{"formula": "Si(100)-(2×1), with one Br on each dimer atom", "case": "one impact of a neutral 15 eV Ar atom, incident along the normal, aimed at a point 0.1 Å from the middle of the widest gap between the top atoms, on a line that passes 1.90 Å from Si 1.2 Å below the top and 0.15 Å from Si 2.5 Å below the top, slab at 0 K, depths below the host's highest atom, negative above it", "xc": "r2SCAN molecular dynamics", "remark": "one trajectory, not a mean", "distance from the projectile to its nearest atom (at 661.5 fs) [Å]": 3.26}
{"formula": "gas-phase dissociative electron attachment e⁻ + Ir(acac)3 → Ir(acac)2⁻ + acac", "case": "acac: acetylacetonato", "xc": "B2GP-PLYP-D3(BJ)//ωB97X-D3(BJ)", "remark": "not checked against measurements", "thermochemical threshold energy at 0 K [eV]": 2.17}
{"formula": "wet-etch step in which HF in water breaks the In-P bond of the InP cluster model In(OH)₂(H₂O)-PH₂", "case": "no further explicit waters, etchant at 1 mol/L, a path on which the metal first binds the new group", "xc": "r2SCAN-D4/SMD//B3LYP-D4", "remark": "this method missed its lab check; includes the metal's uptake of water; the metal may hold too few waters", "Gibbs energy of the reactant complex relative to the separated reactants (25 °C) [kJ/mol]": -38.0, "Gibbs energy of the first transition state relative to the separated reactants (2 H transfers, 25 °C) [kJ/mol]": 41.4, "Gibbs energy of the first intermediate relative to the separated reactants (with the bond whole and no new group other than water on the metal, 25 °C) [kJ/mol]": 11.6, "Gibbs energy of the second transition state relative to the separated reactants (In-F forms and H transfer, 25 °C) [kJ/mol]": 33.1, "Gibbs energy of the second intermediate relative to the separated reactants (with the bond whole and a new group other than water on the metal, 25 °C) [kJ/mol]": -14.4, "Gibbs energy of the third transition state relative to the separated reactants (In-P breaks, 25 °C) [kJ/mol]": 8.3}
{"formula": "the second intermediate in the aqueous oxidation of the Ge-Si bond of Ge(SiH3)(OH)2-SiH3 (a cluster model of SiGe) by HO2⁻", "case": "no further explicit waters, etchant at 1 mol/L, multistep oxidation; at this point: with the bond broken and nothing in its place", "xc": "B3LYP-D4/C-PCM", "Ge-Si distance (bond to the leaving group) [Å]": 5.031}
{"formula": "the gas-phase ion-pair formation e⁻ + Ta(tBu)Cl4 → Ta(tBu)Cl3⁺ (rearranged) + Cl⁻ + e⁻", "xc": "ωB97M-V//ωB97X-D3(BJ)", "remark": "not checked against measurements", "thermochemical threshold energy at 0 K [eV]": 6.58}
{"formula": "Rh in place of one Mo atom 5.0 Å below the Si-terminated tetragonal MoSi2(112) surface", "xc": "BEEF-vdW on rescaled rev-vdW-DF2 geometries", "remark": "the same calculation in rev-vdW-DF2 missed its lab check on pure metals", "substitution energy (Rh taken from solid Rh, Mo returned to solid Mo) [eV]": 0.50}
{"formula": "a-In–Ga–Zn–O with cation ratio In:Ga:Zn = 2:1:1", "case": "In atom (neighbours O at 2.08, 2.12, 2.15 and 2.28 Å; nearest metal Ga at 3.06 Å; 1.82 Å from the defect) with the most spin in its sphere at an O vacancy (charge +1; the missing O was bonded to 3 In; nearest metals In at 1.8 Å, In at 2.1 Å, In at 2.3 Å, In at 3.1 Å and Ga at 3.3 Å)", "xc": "r2SCAN meta-GGA", "remark": "a learned potential made the glass; it may ionize in a larger cell; this form is never the stable one in HSE06", "net s spin on the atom (in its PAW sphere) [electrons]": 0.101, "net p spin on the atom (in its PAW sphere) [electrons]": 0.061, "net d spin on the atom (in its PAW sphere) [electrons]": 0.004}
{"formula": "α-Ti", "sg": "P63/mmc", "case": "S on Ti's site", "xc": "GGA-PBEsol", "remark": "this method missed its lab check", "lowest principal value of the elastic dipole (positive if it expands the crystal) [eV]": -14.4, "middle principal value of the elastic dipole (positive if it expands the crystal) [eV]": -10.1, "highest principal value of the elastic dipole (positive if it expands the crystal) [eV]": 7.2}
{"formula": "H-transfer step from adsorbed NH₂ to the Ni(111) surface, NH₂* → NH* + H*", "xc": "RPBE//rev-vdW-DF2", "remark": "not checked against measurements", "reaction energy (each species adsorbed separately) [eV]": -0.23}
{"formula": "1L-SnSe in the SnS-type phase", "case": "+4% uniaxial zigzag strain, no in-plane Poisson relaxation, optimization started from the polar phase", "xc": "r2SCAN meta-GGA", "remark": "not checked against measurements", "2D stress along the armchair axis (positive if tensile) [N/m]": 0.61, "2D stress along the zigzag axis (positive if tensile) [N/m]": 1.36}
{"formula": "the reaction SiBr3N(CH3)2* → N(CH3)2* + SiBr3* on Si-terminated C54-TiSi2(111)", "xc": "harmonic transition-state theory on optB88-vdW//rev-vdW-DF2", "remark": "the same calculation in rev-vdW-DF2 missed its lab check on barriers; a lower path, on which other bonds change too, may exist; only an estimate, as no saddle converged; further bonds break past the saddle", "log10 of the forward rate constant in s⁻¹ (200 °C)": 1.1, "log10 of the forward rate constant in s⁻¹ (300 °C)": 3.1, "log10 of the forward rate constant in s⁻¹ (400 °C)": 4.5, "log10 of the backward rate constant in s⁻¹ (300 °C, per site at unit coverages)": -2.2, "log10 of the reaction probability per collision from the gas (300 °C)": -8.1}
{"formula": "B + Bi system (two neutral atoms in free space)", "case": "lowest-energy state found, zero impact parameter, as a function of c.m. collision energy", "xc": "scalar-relativistic LDA", "remark": "not checked against measurements", "distance of closest approach (at 300 eV) [Å]": 0.655, "distance of closest approach (at 1000 eV) [Å]": 0.4415, "distance of closest approach (at 3000 eV) [Å]": 0.2879}
{"formula": "cubic GaAs", "case": "Br on As's site, charge +2, no free-carrier scattering, 1e20 defects/cm³", "xc": "HSE06 (partly with r2SCAN force constants) + T-matrix and Boltzmann transport", "remark": "the same calculation in r2SCAN missed its lab check on dopants that give free carriers; the defect's scattering is probably a little low", "lattice thermal conductivity at 200 K [W/(m K)]": 34.9, "lattice thermal conductivity at 400 K [W/(m K)]": 20.3, "lattice thermal conductivity at 600 K [W/(m K)]": 14.4}
{"formula": "gas-phase ion-pair formation e⁻ + GaMe(SH) → GaMe⁺ + SH⁻ + e⁻", "xc": "r2SCAN-D4//ωB97X-D3(BJ)", "remark": "not checked against measurements", "thermochemical threshold energy at 0 K [eV]": 7.75}
{"formula": "amorphous In-Zn-O with In:Zn = 1:1", "case": "O atom (bonded to 2 In and 1 Zn at 1.92 to 2.14 Å), defect-free, melt-quenched sample 1", "xc": "r2SCAN meta-GGA", "remark": "such values missed their lab check; a learned potential made the glass", "quadrupole coupling C_Q of ¹⁷O [MHz]": 4.48, "field-gradient asymmetry η": 0.72}
{"formula": "Al₂MgO₄ spinel", "sg": "Fd3̄m", "case": "point defect Fe_Mg, best-case growth conditions for incorporation, μ_Fe = 0 eV and μ_Mg = -3.35 eV with the elemental standard states as zero", "xc": "r2SCAN with HSE06 band edges", "remark": "not checked against measurements", "formation energy with Fermi level at valence band top (charge +2) [eV]": -3.92, "formation energy with Fermi level at valence band top (charge +1) [eV]": -3.52, "formation energy with Fermi level at valence band top (charge 0) [eV]": 0.27, "formation energy with Fermi level at valence band top (charge -1) [eV]": 6.99, "formation energy with Fermi level in mid gap [eV]": 0.08}
{"formula": "reaction Mo(PhEt)2(g) + 8 HCHO(g) → Mo(s) + 8 C2H2(g) + 8 CO(g) + 10 H2(g)", "case": "PhEt: ethylbenzene", "xc": "CCSD(T) with measured sublimation enthalpies", "reaction enthalpy at 298 K [eV]": 16.81}
{"formula": "slab model of the orthorhombic Pbcn Hf₀.₅Zr₀.₅O₂ (010) surface (free-standing, 5 cation layers)", "case": "Miller indices referred to a 4.9 × 5.7 × 5.2 Å cell, alternating Hf and Zr planes, clean surface", "xc": "r2SCAN+rVV10", "remark": "not checked against measurements", "mean bond length of O bound to 2 cations (at the face with the lower vacuum level) [Å]": 2.02, "mean Bader charge of O bound to 2 cations (at the face with the lower vacuum level) [e]": -1.28, "mean bond length of O bound to 3 cations (at the face with the lower vacuum level) [Å]": 2.08, "mean Bader charge of O bound to 3 cations (at the face with the lower vacuum level) [e]": -1.32}
{"formula": "TiC", "sg": "Fm-3m", "case": "interstitial Cu", "xc": "optB86b-vdW on r2SCAN geometries", "remark": "not checked against measurements; it pushes an atom of C off its site", "solution energy (against bulk Cu) [eV]": 5.52}
{"formula": "bare NiAl(110)", "case": "C atom (bonded to H and 2 C, and to Ni of the surface; one of 2 alike) of intact adsorbed thiophene, coverage 1.08 per nm²", "xc": "PBEsol ΔSCF on r2SCAN+rVV10 geometries", "remark": "not checked against measurements", "core-level C 1s binding-energy shift (relative to C bonded to H and 2 C in gaseous thiophene, after adding the adsorbate-free surface's work function) [eV]": -1.18}
{"formula": "isolated MgO(110) slab of 10 cation planes built from the B1 (Fm-3m) phase", "case": "2×2 lateral supercell (A = 50 Å²), top and bottom surfaces each carrying 7 H₂O", "xc": "r2SCAN+rVV10", "remark": "not checked against measurements", "surface stress along the cell's 5.92 Å edge (positive if tensile) [N/m]": -3.06, "surface stress perpendicular to the cell's 5.92 Å edge (positive if tensile) [N/m]": -2.54, "magnitude of the shear surface stress along the cell's 5.92 Å edge [N/m]": 0.08}
{"formula": "layer-doped Pca21 HfO₂ (Al cation fraction 6.25%, adjacent cation planes parallel to the ab plane filled in succession, charge compensated by vacancies on 1.56% of the O sublattice)", "case": "σ = 0, Hf₃₀Al₂O₆₃ simulation cell, monodomain, direction 1 = longest axis, direction 3 = +P defined from the fluorite structure", "xc": "GGA-PBEsol", "remark": "not checked against measurements", "piezoelectric constant d33 [pm/V]": -1.8, "piezoelectric constant d31 [pm/V]": -4.3, "piezoelectric constant d32 [pm/V]": -1.4, "piezoelectric constant d15 [pm/V]": -3.8, "piezoelectric constant d24 [pm/V]": 8.1, "piezoelectric constant d33,f of a clamped film (along c) [pm/V]": -3.39}
{"formula": "Cl-covered Si(001)-2×1, with one Ge atom just under the site", "case": "reaction H(g) + Cl* → HCl(g) (abstraction by a radical) at a surface Si atom, slab model with a 2.36 nm² lateral cell", "xc": "transition-state theory on RPBE//r2SCAN+rVV10", "remark": "r2SCAN+rVV10 missed its lab check on barriers", "log10 of the rate of crossing the barrier in s⁻¹ (from the gas at 1 Torr, per free site, 400 °C)": 3.9, "log10 of the rate of crossing the barrier in s⁻¹ (from the gas at 1 Torr, per free site, 600 °C)": 4.4, "log10 of the rate of crossing the barrier in s⁻¹ (from the gas at 1 Torr, per free site, 800 °C)": 4.7, "log10 of the rate of crossing the barrier in s⁻¹ (from the gas at 1 Torr, per free site, 1000 °C)": 4.9}
{"formula": "amorphous In-Ga-Zn oxide (In:Ga:Zn = 1:3:2)", "case": "Zn atom (bonded to 5 O; 3.87 Å from the defect) at an O vacancy holding one H (charge -1; as H on metal; the missing O was bonded to 2 In and 1 Ga; nearest metals Ga at 1.8 Å, In at 1.8 Å, In at 2.0 Å, Ga at 3.2 Å and Ga at 3.2 Å)", "xc": "HSE06 on r2SCAN geometries", "remark": "such values missed their lab check; a learned potential made the glass; it may ionize in a larger cell; metals trap two of the electrons, and in HSE06 such forms are almost never as stable as charge +1", "quadrupole coupling C_Q of ⁶⁷Zn [MHz]": -15.6}
{"formula": "MoF₅ + OH dissociation channel of the isolated MoF₅(OH) molecule", "xc": "r2SCAN-D4//ωB97X-D3(BJ)", "remark": "not checked against measurements", "bond dissociation energy at 0 K [eV]": 3.17}
{"formula": "intermediate in the aqueous oxidation of the Si-H bond of Si(SiH3)2(OH)-H (a cluster model of silicon) by H2O2", "case": "3 further explicit waters, etchant at 1 mol/L, multistep oxidation; at this point: adduct", "xc": "B3LYP-D4/C-PCM", "Si-H distance (bond to the leaving group) [Å]": 1.481}
{"formula": "reaction Co(iPr-dad)2(g) + SiH3N(CH3)2(g) → CoSi(s) + 2 CH3CH(CH3)NCCHNC(CH3)CH3(g) + CH3NCH2(g) + 4 H2(g)", "case": "iPr-dad: 1,4-diisopropyl-1,4-diazabutadiene", "xc": "ωB97M(2) with measured sublimation enthalpies and rev-vdW-DF2's formation energy of the solid", "remark": "the same calculation in ωB97M-V missed its lab check", "reaction enthalpy at 298 K [eV]": 3.90}
{"formula": "monoclinic HfO₂", "sg": "P2₁/c", "case": "point defect Bᵢ, charge -2, spin 1/2, about C1 symmetry, nucleus: Hf with 7 O at 2.03 to 2.29 Å and 1 B at 2.55 Å, 2.55 Å from the atom with the most spin", "xc": "r2SCAN on HSE06 geometries", "remark": "hardly checked against measurements for such a metal; this charge is never the stable one; the orbital term is left out, and may be large; the isotropic part lacks core polarization", "isotropic ¹⁷⁷Hf hyperfine coupling a [MHz]": -10.3, "axial ¹⁷⁷Hf hyperfine coupling b (A∥ = a + 2b) [MHz]": 3.74}
{"formula": "α-quartz O₂Si", "case": "(B_Si + Ge_Si) complex, charge +1, spin 1, about C1 symmetry, nucleus: O with 1 B at 1.41 Å and 1 Si at 1.66 Å, 2.2 Å from the atom with the most spin", "xc": "r2SCAN on HSE06 geometries", "remark": "HSE06, which gave the structure, may spread the hole too far; in a test radical the isotropic part was over 25% off the all-electron value", "isotropic ¹⁷O hyperfine coupling a [MHz]": -30.9, "axial ¹⁷O hyperfine coupling b (A∥ = a + 2b) [MHz]": -23.8}
{"formula": "alpha-Al₂O₃", "case": "point defect Sn_Al, direction-averaged, q = -1, n_def = 1e20 cm⁻³, carrier-phonon scattering not included", "xc": "PBEsol (partly with r2SCAN force constants) + T-matrix and Boltzmann transport", "remark": "the same calculation in r2SCAN missed its lab check on dopants that give free carriers; may not be converged in the phonon mesh", "lattice thermal conductivity at 300 K (with only the defect's mass change) [W/(m K)]": 28.1}
{"formula": "HfF₄(100) carrying one additional HfF₄ formula unit", "case": "ligand transfer F* + HCl → Cl* + HF, which hands Cl to the added Hf atom (originally bonded to 6 F), periodic surface cell, 1.52 nm² in area", "xc": "r2SCAN+rVV10", "Cl-Hf distance at the transition state (a bond that the reaction forms) [Å]": 2.65, "H-F distance at the transition state (a bond that the reaction forms) [Å]": 1.27, "H-Cl distance at the transition state (a bond that the reaction breaks) [Å]": 1.46, "F-Hf distance at the transition state (a bond that the reaction breaks) [Å]": 2.05, "lower bound on the transition state's imaginary frequency [cm-1]": 315}
{"formula": "Ge-site-doped SiGe (F-43m) with 2.2×10²⁰ Ga atoms per cm³ (0.926% of that sublattice)", "case": "ordered alloy host at its undoped r2SCAN lattice constants, with a periodic neutral impurity array", "xc": "r2SCAN meta-GGA", "remark": "the same calculation in HSE06 missed its lab check", "change from spin-orbit coupling in the optical effective mass (undoped host with as many holes in rigid bands) [%]": 18}